Calculated properties

## the reaction MoCp(CO)2(NO)* → MoCp(CO)(NO)* + CO* on Mo(110) precovered with 4.6 H per nm², 1.75 nm² cell
rev-vdW-DF2 results
Mo-C distance in the transition state (breaking bond): 2.54 Å
magnitude of the transition state's imaginary frequency (rigid slab): 33 cm-1
net Bader charge on the adsorbate in the transition state: -2.64 e
zero-point correction to the forward barrier: -0.03 eV